Q: What does r2SCAN+rVV10 give for Ta4C2PS2 [P63/mmc]?
A: The ρ is 10.50 g/cm³, the formation energy ΔE_cp relative to the most competing phases is -4 meV/atom, the cohesive energy per atom is 7.50 eV per atom and the total density of states (TDOS) at E_F is 0.26 per eV per atom.

Task: estimate the GGA-PBE result for Ba3BO3P [P63/mmc].
Answer: net magnetic moment μ 0.00 μ_B/atom

Q: What does r²SCAN give for Be9BO9N [Cm]?
A: The ρ is 3.05 g/cm³, the formation energy ΔE_cp relative to the most competing phases is 93 meV/atom and the cohesive energy per atom is 6.26 eV per atom.

Task: estimate the HSE06 result for cubic lead scandium tantalate.
Answer: net magnetic moment μ 0.00 μ_B/atom

Q: What does GGA-PBE give for CaCsGeSe3 [Cm]?
A: The mean atomic volume is 34.0 A^3/atom.

Q: What does r²SCAN give for Re3Ba5O15Cl [P63cm]?
A: The formation energy from the elements is -2.59 eV per atom.

Q: What does r²SCAN give for TaThB4 [Cmmm]?
A: The net magnetic moment μ is 0.00 μ_B/atom.

Q: What does r²SCAN give for Cr2SiO5 [I41/amd]?
A: The max. atomic moment is 2.37 Bohr magnetons, the net magnetization is 0.00 T and the E(lowest non-FM order) − E(FM) is -95 meV per magnetic atom.